Computed values

We ran PBEsol on the (11-20) surface of Ga2BSbAs2 (P3m1) (9.7 Å film) and found that its ionization potential is 4.80 eV.